DFT (r2SCAN) predicts that Li3Sc4Pt4Si4 [P-43m] has an average volume per atom of 15.6 Å3/atom.